Simulation summary

Compound; Symmetry; Theory; Result
Sn5AsP4; Immm; DFT-r2SCAN; "stiffness matrix element C11 139 GPa; stiffness matrix element C12 35.3 GPa; stiffness matrix element C13 62.4 GPa; stiffness matrix element C22 172 GPa; stiffness matrix element C23 36.1 GPa; stiffness matrix element C33 137 GPa"
Ge2VO6; P21/c; r2SCAN+U; E_form -2.01 eV per atom
YNi2Sb2; P4/nmm, no. 129; DFT-r2SCAN; "interband ε2 at 0.5 eV 59; interband ε2 at 0.75 eV 47; interband ε2 at 1 eV 27; interband ε2 at 1.25 eV 20; interband ε2 at 1.5 eV 18; interband ε2 at 2 eV 18"
RhPd2Pt2; R-3m, no. 166; DFT-r2SCAN; "mean net atomic charge of Rh from Bader analysis 0.21 e; mean net atomic charge of Pd from Bader analysis 0.03 e; mean net atomic charge of Pt from Bader analysis -0.14 e"